Within r2SCAN+rVV10, a C atom (in C3H5O2; bonded to 3 H and C) of reacted EtCOOH (split into C3H5O2 (on Si) and H (on O)) on dried non-crystalline SiO<sub>2</sub> with strained, surface-exposed Si and free OH at an areal density of 1.4 nm⁻² (areal coverage of 0.69 per square nanometer) (remark: one small patch, and a learned potential made the glass; the surface is metastable, as it has a lower form; other products may be lower) is found to have a bonded C–H distance of 1.09 Å, a C–C bond length of 1.53 Å and a vertical distance above the highest heavy atom of the adsorbate-free surface of 3.4 Å.